DFT results

wurtzite aluminium nitride in P6₃mc, No. 186, substitutional calcium impurity at the aluminum site (CaAl), charge +1, spin 1, about Cs symmetry, nucleus: N with 4 Al at 1.85 to 1.90 Å, 2.82 Å from the atom with the most spin, mean of 2 alike by HSE06 hybrid DFT → principal ¹⁴N hyperfine value (smallest in size) 0.00 MHz, principal ¹⁴N hyperfine value (middle in size) -0.04 MHz, principal ¹⁴N hyperfine value (largest in size) 4.88 MHz, core-polarization part of the isotropic ¹⁴N hyperfine coupling -1.56 MHz
wurtzite gallium(III) nitride, indium-lithium pair (InGa–LiGa), charge 0, spin 1, about C1 symmetry, nucleus: N with 3 Ga at 1.94 to 1.95 Å and 1 Li at 2.24 Å, 3.55 Å from the atom with the most spin by HSE06 hybrid DFT → principal ¹⁴N hyperfine value (smallest in size) -3.64 MHz, principal ¹⁴N hyperfine value (middle in size) -4.13 MHz, principal ¹⁴N hyperfine value (largest in size) 48.1 MHz, core-polarization part of the isotropic ¹⁴N hyperfine coupling -17.7 MHz